Calculated properties

## tetragonal NbIr4Al5 [P4/mmm]
DFT-r2SCAN results
interband ε2 (0.5 eV): 49
interband ε2 (0.75 eV): 31
interband ε2 (1 eV): 26
interband ε2 (1.25 eV): 29
interband ε2 (1.5 eV): 26
interband ε2 (2 eV): 17

## Ba2Au3In4Bi [P-4m2]
DFT-r2SCAN results
interband ε2 (0.5 eV): 73
interband ε2 (0.75 eV): 62
interband ε2 (1 eV): 43
interband ε2 (1.25 eV): 27
interband ε2 (1.5 eV): 25
interband ε2 (2 eV): 18